First-principles data

barium metatantalate [P-31m, trigonal] by DFT-PBEsol → lowest Γ-point phonon frequency excluding acoustic modes (imaginary reported as negative) 32.23 cm⁻¹, mean electronic dielectric constant ε<sub>∞</sub> 4.048, zero-frequency electronic refractive index (directional average) 2.012, double refraction (n<sub>e</sub> − n<sub>o</sub>) -0.275
EuGe2-type barium disilicide, neutral antisite Ba on the Si sublattice, 54-atom cell by DFT-r2SCAN → average outward displacement of the defect's nearest neighbors 0.211 Å, greatest distance moved by any host atom 0.402 Å
(010) Ga<sub>2</sub>Si<sub>2</sub>O<sub>7</sub> surface [P2<sub>1</sub>/c, monoclinic], 9.4 Å film by r²SCAN+D3(BJ) → valence band maximum below the vacuum level 8.11 eV
(100) Au<sub>3</sub>GaSn surface [P2<sub>1</sub>/m, monoclinic], 10.9 Å film by DFT-HSE06 → work function Φ 4.55 eV
Y<sub>6</sub>FeSb<sub>2</sub> [P-62m, hexagonal] by DFT-HSE06 → mean density of states in a window of roughly ±0.4 eV centred on E<sub>F</sub> 0.624 states/eV per atom, electron spin polarization in an energy window around E<sub>F</sub> 28.74 %, maximum spin magnetic moment on a single atom 2.891 μ_B
Mg<sub>2</sub>HfSnO<sub>6</sub> [R3, rhombohedral], neutral antisite Sn on the Hf sublattice, 40-atom cell by RS-DDH → calculated widest gap in the density of states around E<sub>F</sub> 6.067 eV, calculated ε(lowest unoccupied) − ε(highest occupied) 6.067 eV
Cd<sub>2</sub>Zn<sub>3</sub>O<sub>5</sub> [Imm2, orthorhombic], Ag substitutional on Cd, 1 in 6 by DFT-HSE06 → calculated widest gap in the density of states around E<sub>F</sub> 1.030 eV, calculated ε(lowest unoccupied) − ε(highest occupied) 1.030 eV, total magnetic moment per cell 1 μ_B, maximum spin magnetic moment on a single atom 0.380 μ_B [observed: Cd0.4Zn0.6O (alloy, wurtzite, P63mc): optical gap 2.95 eV (direct, electrodeposited polycrystalline film, optical transmission)]
BaCa<sub>2</sub>MgSi<sub>2</sub>O<sub>8</sub> [P-3, trigonal], Ag substitutional on Ca, 1 in 6 by DFT-r2SCAN → energy of substitution 7.83 eV